compound; system; theory; remark; result
bare Ru(0001); "reaction Ru(EtCp)2 → C14H17Ru* + H* (by C-H scission; Ru(EtCp)2 = bis(ethylcyclopentadienyl)ruthenium) at a full inhibitor layer of methoxytrimethylsilane (bound by SiMe3(OMe) → SiC4H11O* + ½ H2; 2.5 per nm²), 1.57 nm² cell"; rev-vdW-DF2//r²SCAN+rVV10; not checked against measurements; reaction energy with the products still adsorbed, referenced to the separated reactants -0.11 eV
loss of one F atom from adsorbed SiF2I to the Co/Si-terminated CoSi(100) surface, leaving SiFI* and F*; -; r²SCAN+rVV10//rev-vdW-DF2; "not checked against measurements; the slab's lower magnetic state isn't used"; reaction energy with each species adsorbed separately 0.43 eV
surface-fluorinated α-Al2O3(0001), 15.3 F nm⁻²; ligand transfer F* + SiCl4 → Cl* + SiFCl3, which hands Cl to a top Al atom (originally bonded to 3 O and 3 F), cell area 1.37 nm²; HSE06-D3(BJ)//r²SCAN+rVV10; "not checked against measurements; a surface atom is also pulled from its site; the product has a lower form"; "overall reaction energy, separated reactants to separated products 2.27 eV; desorption energy of the volatile product 0.50 eV"
dissociation of adsorbed CHOH into adsorbed HCO and H on Co(0001); -; r²SCAN+rVV10//rev-vdW-DF2; not checked against measurements; reaction energy with each species adsorbed separately -0.70 eV